Calculated properties

## trigonal Sr₃HfTiMnO₉ (space group P3m1)
HSE06 results
maximum site-projected spin moment: 2.901 μ_B

## tetragonal GdCdAsO (space group P4/nmm), on the lattice of GdZnAsO
LC-ωPBE results
maximum site-projected spin moment: 6.808 μ_B

## monoclinic Ca₂CuF₈ (space group C2/m)
PBEsol results
maximum site-projected spin moment: 0.495 μ_B

## monoclinic Cu₄ReTe₃Se (space group Cm), on the lattice of Cu4MnTe3Se
HSE06 results
maximum site-projected spin moment: 2.449 μ_B